DFT results

An O atom (bonded to 3 In; to 4 In without the defect; 3.54 Å from the defect) at interstitial H (charge -1; as a hydroxyl; nearest metals Zn at 2.5 Å, In at 2.7 Å, In at 2.7 Å, Ga at 2.9 Å and Ga at 3.6 Å) in a-InGaZnO₄ at a low density of 4.75 g/cm³ was studied in LAK on r²SCAN geometries (remark: such values missed their lab check; a learned potential made the glass; it may ionize in a larger cell; metals trap two of the electrons, and in HSE06 such forms are almost never as stable as charge +1), where its ¹⁷O quadrupolar coupling constant C_Q equals 3.50 MHz.